{"formula": "cubic perovskite cesium lead tribromide", "xc": "GW (G0W0@PBEsol)", "calculated energy band gap [eV]": 2.21}
{"formula": "cubic LiH (lithium hydride)", "sg": "Fm3̄m, cubic", "case": "neutral Li vacancy (VLi), 54-atom cell, Li-rich growth conditions", "xc": "DFT-r2SCAN", "formation energy [eV]": 3.51}